Computed values

[PBEsol] InGa3As3Sb (Amm2), neutral Cu interstitial, 32-atom cell, from the pure elements (remark: doubtful): energy of formation = 1.5 eV
[PBEsol] MgAg14Al (Amm2), neutral Ag vacancy (site 4 of 7), 32-atom cell, from the pure elements: energy of formation = 0.9 eV
[PBEsol] CuSbF6 (R-3, #148), neutral F self-interstitial (F_i), 32 atoms per supercell (remark: doubtful: it relaxed to a cell whose proportions differ from the given one's by over 8%): density of states within about 0.4 eV of the Fermi energy = 0.308 states/eV per atom, spin polarization near the Fermi level = -55.01 %, total magnetic moment per cell = 1.045 μB, maximum spin magnetic moment on a single atom = 0.301 μB
[HSE06] La4Pd2Ag5 (P2/m), (100) surface, 22.1 Å film (remark: doubtful: it includes the strain energy of another functional's geometry): E_surf = 0.8 J/m²
[HSE06] LaAuSn (P63mc, #186), (11-20) surface, 7.1 Å thick film: work function Φ = 3.8 eV
[r2SCAN+rVV10] Ti2AlC (R-3m, #166), neutral C vacancy (V_C), 28 atoms per supercell: density of states within about 0.4 eV of the Fermi energy = 0.522 states/eV per atom
[LDA] Ni2ZrGe2 (P4/nmm, #129), (100) surface, 5.7 Å thick film: calculated band-gap energy = 0.0 eV
[HISS] Cd2Zn3STe4 (R3m, #160): CBM effective mass = 0.17 m_e
[r2SCAN+D3(BJ)] CrB-type YGe: V/N = 22 Å3/atom
[MS-PBEl] Ag2Cu3 (R-3m, #166) (remark: doubtful: it includes the strain energy of another functional's geometry): formation energy = 0.1 eV/atom
[LDA] SrBiAsO5 (P-1, #2), neutral Sr vacancy (V_Sr), 32-atom supercell, elemental reference states (remark: doubtful: it includes the strain energy of another functional's geometry): energy of formation = 11.5 eV
[PBEsol] Sr2Cu (I4/mcm, #140), (101) surface, 5.1 Å thick film: E_surf = 0.4 J/m²
[TM] Sc3Pd2Cu (P4/mmm), (110) surface, 4.6 Å film: density of states within about 0.2 eV of the Fermi energy = 0.913 states/eV per atom
[r²SCAN] In3CuAl3Ge2 (P-62m, #189): V/N = 19 Å3/atom
[LDA] AgIn3 (Pm-3m, #221), Sn at the In position (Sn_In) (10-fold site), site fraction 1/18: density of states within about 0.4 eV of the Fermi energy = 0.400 states/eV per atom
[PBEsol] La4B2N5 (C2/m, #12): density of states within about 0.4 eV of the Fermi energy = 0.141 states/eV per atom